DFT results

According to PET-MAD-S 1.6+D3(BJ) (machine-learned potential), LiYF4 (space group I41/a) has an energy of formation of -4.11 eV/atom.
According to hybrid DFT (HSE06), HfOsAs (space group P6̄2m) (remark: doubtful: it includes the strain energy of another functional's geometry) has an energy of formation of -0.71 eV/atom.
According to rVV10, CdSn₇O₈ (space group Amm2) has an energy of formation of -1.37 eV/atom.
According to DFT (r2SCAN), Ni₉Hf₇Ti₂ (space group Cm) has an energy of formation of -0.40 eV/atom.
According to BEEF-vdW, CsAgBr3 (space group I4/mmm) has an energy of formation of -1.12 eV/atom.
According to DFT (r2SCAN), Mn₆Sn₂CN (space group C2/m) (remark: doubtful) has an energy of formation of -0.13 eV/atom.
According to rMS-RPBEl, V₁₂GeAs₃ (space group Fm3̄) (remark: doubtful: it includes the strain energy of another functional's geometry) has an energy of formation of -0.49 eV/atom.
According to DFT (r2SCAN), CsNa₂Li₃Bi₂ (space group P3m1) has an energy of formation of -0.51 eV/atom.
According to PET-MAD-S 1.6 (machine-learned potential), Ca2Au2Zn (space group P4/mbm) has an energy of formation of -0.65 eV/atom.
At the DFT (LDA) level, Ni3Au2CuSn6 (space group P-3m1) (remark: doubtful: it includes the strain energy of another functional's geometry) shows an energy of formation of -0.16 eV/atom.
According to DFT-PBEsol, Mg₂Zn₄SSe₅ (space group P3m1) has an energy of formation of -0.85 eV/atom.
According to hybrid DFT (HSE06), W₅RuIr₄ (space group P4/mmm) (remark: doubtful: it includes the strain energy of another functional's geometry) has an energy of formation of -0.25 eV/atom.
According to DFT (r2SCAN), U₄ReOsAl₆ (space group P3̄m1) (remark: doubtful) has an energy of formation of -0.38 eV/atom.
According to DFT (r2SCAN), Ca2AuGe2 (space group C2/m) has an energy of formation of -0.77 eV/atom.
According to DFT-PBEsol, Sr₂Pd₆Ga (space group C2/m) has an energy of formation of -0.56 eV/atom.
At the DFT-PBEsol level, BaSr₂AlO (space group P4/mmm) shows an energy of formation of -1.15 eV/atom.